First-principles data

GGA-PBEsol gives tetragonal Ag<sub>2</sub>O<sub>4</sub>Zn (I4<sub>1</sub>/amd) (carriers: electrons, per-atom: 0.05) a T<sub>c</sub> at 0.05 e/atom electron doping of 0.2 K, a superconducting T<sub>c</sub> from an anisotropic calculation with 0.05 excess electrons/atom of 0.6 K, an e-ph coupling parameter at an excess electron concentration of 0.05 per atom of 0.32 and a logarithmic average phonon frequency ω<sub>log</sub> at a doping of 0.05 electrons per atom of 20.8 meV.

optB86b-vdW gives Pt4Ag (R-3m) a mass density of 18.88 g/cm³, a decomposition energy ΔE<sub>d</sub> (compound minus competing phases) of 21 meV per atom and a total DOS at the Fermi energy of 1.44 per eV per atom.